ordered Al0.25In0.5Ga0.25As0.5P0.5 (space group #35) | DFT (LDA) | formation energy: -0.32 eV/atom
Zn3V(111) surface (space group #221), film 6.5 angstroms in thickness | LDA (VWN) (remark: doubtful: it includes the strain energy of another functional's geometry) | surface energy: 2.16 J/m2
GaB2AsSb2 (space group #156), boron-site zinc (next to 3 As and 1 Sb), 1 out of 8 | DFT (LDA) | density of states within about 0.4 eV of the Fermi level: 0.104 states/eV per atom
TiSiO4 (space group #3), neutral titanium-site vacancy (site 2 of 3), 36-atom host supercell, chemical potentials taken from the elemental phases | DFT-PBEsol (remark: doubtful: it includes the strain energy of another functional's geometry) | formation energy: 15.04 eV
WSeTe, nanosheet | DFT-r2SCAN | calculated widest gap near the Fermi level: 1.432 eV | calculated gap between filled and empty levels: 1.432 eV
BiSbS3 (space group #160), nanosheet, 1 layer thick | HSE06@PBE (remark: doubtful) | ionization energy: 6.39 eV
TiHf2S6, neutral hafnium antisite on the titanium site in a sheet, 36-atom simulation cell | DFT-PBE | electron affinity: 5.46 eV
Hf3Ti2Ga3 (space group P63/mcm), neutral Ti vacancy, 32-atom cell, from the pure elements | SevenNet-0 (machine-learned potential) | formation energy: 1.79 eV
ordered Ta0.5Nb0.5W6 (space group #65) | GFN1-xTB (tight binding) | volume: 16.7 Å³/atom
HfSSe (space group Cm) | r²SCAN+D3(BJ) (remark: doubtful) | mean electron effective mass: 0.55 m_e
Mn3Ge(111) surface (space group #221), film 6.2 angstroms in thickness | WC | density of states within about 0.2 eV of the Fermi level: 1.408 states/eV per atom | spin polarisation near the Fermi level: -4.33 % | largest spin moment on one atom: 2.008 μB
ordered Sn0.5Si0.5O2 (space group #20) | DFT-PBE (remark: without LO-TO splitting) | highest zone-center phonon frequency: 1027 cm-1
ordered Co2Hf0.5Zr0.5Si2(010) surface (space group #12), film 7.4 angstroms in thickness | PET-OMat-S (machine-learned potential) | surface energy: 2.43 J/m2
ordered Ta1.5Nb0.5O5 (space group #6) | DFT (LDA) | energy of mixing from Ta2O5 and Nb2O5 in the Pbam structure: 0.536 meV/atom
antifluorite Li2Se (space group #225), selenium-site chlorine, 1 out of 16 | PW91 | calculated widest gap near the Fermi level: 2.790 eV | calculated gap between filled and empty levels: 0.000 eV
Ga4B2P5Sb (space group #156), neutral gallium-site vacancy (site 1 of 4), 36-atom simulation cell | DFT-PBE | mean outward shift of the defect site's first shell of neighbours: -0.334 Å | largest shift of a host atom: 0.350 Å
TaNbAl6 (space group C2/m), neutral Al vacancy (next to 8 Al, 3 Nb and 1 Ta), 24-atom cell | DFT-PBE | density of states within about 0.4 eV of the Fermi level: 0.384 states/eV per atom
β-Si3N4(0001) surface (space group #176), film 5.9 angstroms in thickness | DFT-PBE | surface energy: 2.58 J/m2; vs expt.: Si3N4 (phase not stated): mean surface energy = 1.8 J/m² (clean powder)
alpha-quartz SiO2(0001) surface (space group #154), film 7.3 angstroms in thickness | PBE+D3(BJ) (remark: doubtful: it includes the strain energy of another functional's geometry) | surface energy: 2.42 J/m2; vs expt.: SiO2 (quartz, P3121): mean surface energy = 0.78 J/m² (powder)
Mo4TaTi (space group #38), neutral molybdenum antisite on the tantalum site, 36-atom simulation cell | DFT-PBE | mean outward shift of the defect site's first shell of neighbours: -0.015 Å | largest shift of a host atom: 0.033 Å
Ti2Ni(111) surface (space group #225), film 16.7 angstroms in thickness | DFT-PBEsol | work function: 3.02 eV
ordered Ga0.125Al0.875As0.5Sb0.5 (space group #8) | WC (remark: doubtful: it includes the strain energy of another functional's geometry) | formation energy: -0.26 eV/atom
Ti3CN2 (space group P-3m1) | DFT-PBE | density of states within about 0.4 eV of the Fermi level: 0.378 states/eV per atom
ordered TiS1.5Se0.5 (space group #156), neutral selenium-site vacancy, 24-atom host supercell, chemical potentials taken from the elemental phases | optB86b-vdW (remark: doubtful: it includes the strain energy of another functional's geometry) | formation energy: 1.11 eV
MoHfP(10-10) surface (space group #189), film 12.0 angstroms in thickness | DFT-PBEsol | work function: 3.63 eV
ordered Na0.5Li0.5AgIn2S4 (space group #5) | DFT-PBEsol | mean distance from Li to its 4 nearest neighbours: 2.477 Å | mean distance from Na to its 4 nearest neighbours: 2.645 Å
pseudobrookite-type Ti2MgO5(001) surface, film 5.1 angstroms in thickness | DFT-PBEsol | ionization energy: 6.16 eV
Zn2SeTe (space group R3m), (11-20) surface, 8.3 Å film | Stillinger-Weber (force field) | surface energy: 0.78 J/m2
ZrOsP (space group P31m), As substituting for P (next to 6 Os and 3 Zr), 1 in 9 | MACE-MPA-0 (machine-learned potential) | substitution energy: 1.04 eV
ordered W0.5Mo0.5Si2(100) surface (space group #65), film 6.7 angstroms in thickness | DFT (LDA) | mean distance to the nearest neighbour: 2.530 Å | distance between the film's outermost nuclei: 4.527 Å | shortest distance between two atoms: 2.491 Å
ordered PtGe0.5Si0.5 (space group #11) | PET-MAD-S 1.6 (machine-learned potential) | volume: 15.8 Å³/atom
LiSr2Ge3 (space group Pnnm), (010) surface, 11.7 Å film | PET-OMat-S (machine-learned potential) | surface energy: 0.34 J/m2